First-principles data

compound & space group & theory & remark & effective mass of electrons [mₑ] \\
\hline
Ba$_{4}$BiP$_{3}$O$_{10}$ & P1, no. 1 & DFT-PBEsol & doubtful & 1.51 \\
KRbAl2O4 & I-4 & DFT (LDA) & - & 0.39 \\
Bi$_{4}$Sb$_{2}$Se$_{3}$ & P$\bar{3}$m1, no. 164 & DFT (LDA) & - & 0.07 \\
NaLiZnPbSe$_{4}$ & Pc, no. 7 & DFT-r2SCAN & - & 0.29 \\
Hg3Zn4S7 & I-4m2 & DFT-PBEsol & - & 0.09 \\
ScPO$_{4}$ & P2$_{1}$/c, no. 14 & DFT (LDA) & - & 1.32 \\
In$_{2}$Al$_{5}$As$_{7}$ & I$\bar{4}$m2, no. 119 & DFT-r2SCAN & - & 0.17 \\
K$_{2}$PbSe$_{2}$ & P$\bar{3}$m1, no. 164 & DFT-r2SCAN & - & 0.50 \\